At the r2SCAN level, a neutral Ni-on-Mn antisite in MnNi2Zn in Fm-3m (32-atom cell) shows a mean radial shift ⟨Δr⟩ of the defect's first neighbours (negative if inward) of -0.038 Å and a largest host-atom relaxation distance of 0.038 Å.